Task: estimate the DFT (r2SCAN) result for K$_{2}$Ag$_{3}$In(011) (Pmma, #51).
Answer: E$_{surf}$ 0.41 J m⁻²

Q: What does r2SCAN+rVV10 give for Tl$_{2}$WO$_{4}$(11$\bar{2}$2) (P$\bar{3}$m1, #164)?
A: The E$_{surf}$ is 0.30 J m⁻².

Q: What does DFT (r2SCAN) give for LiRh$_{2}$O$_{4}$(001) (P2$_{1}$/c, #14)?
A: The E$_{surf}$ is 1.06 J m⁻².

Q: What does DFT (r2SCAN) give for Li$_{2}$Nb$_{4}$O$_{11}$(201) (C2/c, #15)?
A: The E$_{surf}$ is 0.92 J m⁻².

Q: What does DFT (r2SCAN) give for the (10-12) surface of Sc5Zr5N4 (P-3m1)?
A: The E$_{surf}$ is 1.70 J m⁻².

Q: What does r2SCAN+rVV10 give for B2 FeCo(210) (Pm$\bar{3}$m, #221)?
A: The E$_{surf}$ is 3.25 J m⁻².

Q: What does DFT (r2SCAN) give for SrCa$_{2}$P$_{2}$(01$\bar{1}$1) (P$\bar{3}$m1, #164) (remark: perhaps lowered by a distortion)?
A: The E$_{surf}$ is 0.74 J m⁻².

Q: What does DFT (r2SCAN) give for Pb$_{15}$RhS$_{32}$(1$\bar{1}$1) (P1, #1)?
A: The E$_{surf}$ is 0.31 J m⁻².

Q: What does r2SCAN+rVV10 give for CaSiTe$_{3}$(0001) (R$\bar{3}$, #148)?
A: The E$_{surf}$ is 0.18 J m⁻².

Q: What does DFT (r2SCAN) give for the (10-13) surface of Zr3W2C4 (P-3m1)?
A: The E$_{surf}$ is 1.56 J m⁻².

Task: estimate the DFT (r2SCAN) result for CsCl-type HfCo(221).
Answer: E$_{surf}$ 2.49 J m⁻²

Q: What does DFT (r2SCAN) give for WFeSi(112) (Pnma, #62)?
A: The E$_{surf}$ is 2.09 J m⁻².